DFT results

Q: What does rMGGAC give for α′-InAg3 (+5.4% shear strain between [110] and [001])?
A: The computed VBM–CBM gap is 0.00 eV.

Task: estimate the PET-MAD-S 1.6 (machine-learned potential) result for monoclinic LiAuY [Cm].
Answer: maximum phonon frequency at Γ (simulation cell) 405.0 cm⁻¹

Task: estimate the r2SCAN result for tetragonal Ga3Co2Fe [P4/mmm] (remark: doubtful: it relaxed to a cell whose proportions differ from the given one's by over 8%).
Answer: formation enthalpy -0.12 eV atom⁻¹

Task: estimate the r2SCAN result for tetragonal Rh2ScCa [P4/mmm] (on the lattice of CaYRh2).
Answer: computed VBM–CBM gap 0.00 eV

Task: estimate the MACE-MPA-0 (machine-learned potential) result for trigonal MoRbSeO6 [P312].
Answer: polycrystalline shear modulus in the Voigt-Reuss-Hill approximation 15.92 GPa, VRH Young's modulus 42.13 GPa, elastic constant C11 102.2 GPa, elastic constant C12 53.13 GPa, elastic constant C13 10.61 GPa and elastic constant C33 48.58 GPa

Task: estimate the r2SCAN result for Hf3ZrO8 [P-4m2] (-0.75% biaxial strain in the (100) plane).
Answer: cell volume per atom 11.0 Å3/atom

Q: What does r2SCAN give for monoclinic In2CuAgAu2 [C2]?
A: The wavenumber of the lowest-lying optical phonon at the Brillouin zone centre (negative if imaginary) is 26.27 cm⁻¹.

Q: What does PBEsol give for Cd3Zn5S6Se2 [P3m1]?
A: The wavenumber of the lowest-lying optical phonon at the Brillouin zone centre (negative if imaginary) is 21.30 cm⁻¹.

Q: What does r2SCAN give for tetragonal Ga2Cu4Y [I4/mmm] (on the lattice of YCu4Al2)?
A: The near-Fermi-level density of states (DOS, window half-width ≈ 0.2 eV) is 0.327 states/eV per atom.

Task: estimate the PBEsol result for orthorhombic AlRu2Sc2 [Immm] (-0.8% biaxial strain in the (001) plane).
Answer: wavenumber of the lowest-lying optical phonon at the Brillouin zone centre (negative if imaginary) 111.8 cm⁻¹

Task: estimate the PBEsol result for triclinic ZnBeGe2P2As2 [P1] (remark: doubtful).
Answer: electron band mass 0.41 m_e

Task: estimate the PBEsol result for AlV3O6 [R3] (remark: not the ground state).
Answer: near-Fermi-level density of states (DOS, window half-width ≈ 0.2 eV) 0.723 states/eV per atom, spin polarization near EF 88.11 %, polycrystalline shear modulus in the Voigt-Reuss-Hill approximation 56.88 GPa, VRH Young's modulus 114.4 GPa, elastic constant C11 78.45 GPa and elastic constant C12 8.85 GPa

Q: What does optB88-vdW give for rhombohedral AlPtSr2 [R3m] (+2% uniaxial strain along [11-20])?
A: The cell volume per atom is 33.7 Å3/atom.

Task: estimate the LDA result for B2AsSb [R3m].
Answer: formation enthalpy 0.24 eV atom⁻¹

Task: estimate the r2SCAN result for cubic Zr3ZnO [Pm-3m].
Answer: computed VBM–CBM gap 0.00 eV

Q: What does OFR2 give for monoclinic NaO3 [P2_1] (+1% uniaxial strain along [001], other dimensions held)?
A: The near-Fermi-level density of states (DOS, window half-width ≈ 0.2 eV) is 1.157 states/eV per atom.

Task: estimate the HSE06 result for Nb2VRh [P4/mmm] (+1.5% biaxial strain in the (001) plane).
Answer: cell volume per atom 15.8 Å3/atom

Task: estimate the r2SCAN+rVV10 result for orthorhombic GaInS2Se [Cmc2_1] (-0.75% uniaxial strain along [010]).
Answer: cell volume per atom 23.2 Å3/atom

Task: estimate the r2SCAN result for K2SnNbO6 [Fm-3m].
Answer: formation enthalpy -2.19 eV atom⁻¹

Task: estimate the HSE06 result for C54 TiSi2 [Fddd] (+1.6% biaxial strain in the (100) plane).
Answer: near-Fermi-level density of states (DOS, window half-width ≈ 0.2 eV) 0.298 states/eV per atom

Experiment gives unstrained MgTe (phase not stated) a zone-centre TO phonon of 235 cm⁻¹ (300 K, Raman spectroscopy).
Q: What does r2SCAN give for rock-salt MgTe (+3% biaxial strain in the (111) plane) (remark: without LO-TO splitting)?
A: The highest phonon wavenumber at q = 0 (without LO–TO splitting) is 120 cm⁻¹.

Q: What does HSE06 give for orthorhombic Al3Ni6Ti2Ta [Immm]?
A: The near-Fermi-level density of states (DOS, window half-width ≈ 0.4 eV) is 0.528 states/eV per atom and the excess enthalpy over a mechanical mixture of Fm-3m TiNi2Al and Fm-3m TaNi2Al is 4.258 meV per atom.

Q: What does mBEEF give for Sr2ZnSi3 [Cm]?
A: The computed VBM–CBM gap is 0.00 eV.

Task: estimate the PET-OMat-S (machine-learned potential) result for trigonal Ga3AsSb2 [P3m1].
Answer: cell volume per atom 28.0 Å3/atom